Simulation summary

DFT-r2SCAN gives ZrOsB (space group I4₁md, tetragonal) an in-plane strain ε at the optimal symmetry-retaining epitaxial match with diamond(001) of 8.2 %, a minimal coincident interface area with diamond(001) within 2% mismatch of 127 Å², a misfit strain for the best simple symmetry-preserving match to diamond(001) of 8.2 % and a misfit strain for the best simple match to diamond(001) of 8.2 %. DFT-r2SCAN gives Y₂Pa₃C₇ (space group I4/mmm, tetragonal) an in-plane strain ε at the optimal symmetry-retaining epitaxial match with diamond(001) of 1.1 %, a minimal coincident interface area with diamond(001) within 2% mismatch of 13 Å², a misfit strain for the best simple symmetry-preserving match to diamond(001) of 1.1 % and a misfit strain for the best simple match to diamond(001) of 1.1 %. DFT-r2SCAN gives ZrReSi (space group P4₁22, tetragonal) an in-plane strain ε at the optimal symmetry-retaining epitaxial match with diamond(001) of 1.8 %, a minimal coincident interface area with diamond(001) within 2% mismatch of 25 Å², a misfit strain for the best simple symmetry-preserving match to diamond(001) of 1.8 % and a misfit strain for the best simple match to diamond(001) of 1.8 %.